First-principles data

BEEF-vdW on rescaled rev-vdW-DF2 geometries gives a layer of atomic F on the Ru(0001) surface (5.2 fluorine atoms per square nanometer) (remark: the same calculation in rev-vdW-DF2 missed its lab check on pure metals) a mean adsorption energy per F atom (F taken from gaseous HF minus ½ H2, negative if exothermic) of -0.39 eV.